[r²SCAN+D3(BJ)] tetragonal carbon dioxide [P42/mnm], initial structure: P41212: calculated E_gap = 7.29 eV
[r2SCAN] trigonal K2BaMnV2O8 [P-3m1], (11-20) biaxial strain, ε = -1%: magnetic moment per atom = 0.36 Bohr magnetons per atom